Computed values

| crystal | space group | theory | result |
|---|---|---|---|
| LiSrBi | Pnma | HSE06 | calculated bandgap energy 1.05 eV |
| Rb₅NpF₉ | Cmc2₁ | r²SCAN+U | magnetization M 0.20 μB per atom |
| BaPuO₂(TeO₃)₂ | C2/m | r²SCAN+rVV10 | magnetization M 0.17 μB per atom |
| Mn₅B₃ | I4/mcm | r2SCAN | shear elastic modulus 167 GPa; Young's modulus 389 GPa; Poisson's ratio 0.16; theoretical density 7.00 g/cm³; B 192 GPa; universal anisotropy index A^U 0.25 |
| cubic perovskite NdAlO3 | Pm-3m | r²SCAN shifted to the HSE06 gap | E_onset (direct absorption, α = 10/μm) 6.20 eV; α at 589 nm (direct transitions only) 0.00 per μm; ideal solar conversion efficiency of a 0.5 micron thick PV cell without phonon-assisted absorption 0.0 % |
| YPt3B | P4mm | r2SCAN | DOS at the Fermi level 0.17 per eV per atom |
| C₈H₆Br₂N₂S | Pca2₁ | r²SCAN+rVV10 | electron occupation of the 2p subshell per carbon atom 2.6; normalized first moment of the occupied C 2p projected density of states about the VBM -5.15 eV; electron occupation of the 1s subshell per hydrogen atom 0.6; normalized first moment of the occupied H 1s projected density of states about the VBM -6.11 eV; electron occupation of the 2p subshell per nitrogen atom 3.5; normalized first moment of the occupied N 2p projected density of states about the VBM -3.91 eV |
| CsKNaH₃ | P2₁/m | r²SCAN + spin-orbit coupling | spin splitting of the valence band 0.00 meV; spin-splitting parameter α of the valence band 0.00 eV Å; conduction-band spin splitting 0.00 meV; spin-splitting parameter α of the conduction band 0.00 eV Å |
| Sc₆SbP₂Se₃ | C2/m | r2SCAN | unscreened plasma frequency 3.01 eV; Fermi-surface rms average of v_F 4.42 ×10⁵ m/s; electrical resistivity times electron MFP 25.6 ×10⁻¹⁶ Ω m²; lowest Drude plasma frequency 2.34 eV; maximum plasma frequency 3.60 eV; electrical resistivity times electron mean free path (ρ·λ) for transport along the best axis 18.7 ×10⁻¹⁶ Ω m² |
| Mg₂NbPt₉ | P4/mmm | r2SCAN | worst-axis ρ_0λ 16.6 ×10⁻¹⁶ Ω m² |
| Sr₇Zr(BO₃)₆ | R-3 | r2SCAN | energy offset between the first and second valence bands 0.00 eV |
| EuCu₄As₂ | R-3m | r2SCAN | incompressibility 91 GPa |
| CsNa₂Ca₂F₇ | I4/mmm | r2SCAN | convex hull distance ΔE_hull 42 meV per atom; cohesive energy of the solid 4.66 eV atom⁻¹; theoretical density 3.36 g/cm³ |
| Y₄C₂As | Cmcm | r2SCAN | bulk-to-shear modulus ratio 1.52; longitudinal wave speed c_L 5.89 km/s; shear wave velocity 3.49 km/s; average speed of sound 3.86 km/s; Debye temperature T_D 421 K; κ_ph,min 0.96 W m⁻¹ K⁻¹ |
| Ti₅Ru₆Zn | Immm | r2SCAN | stiffness matrix element C44 87.7 GPa; stiffness matrix element C55 127 GPa; stiffness matrix element C66 92.4 GPa |
| K4Y3ThS8 | R-3m | r²SCAN+rVV10 | DOS at the Fermi level 0.30 per eV per atom |